{"compound": "Σ3 (112)[1-10] symmetric tilt grain boundary in L12 Al3Sc", "method": "r2SCAN meta-GGA", "radius of the largest empty sphere, measured to the nearest atom center [Å]": 2.17}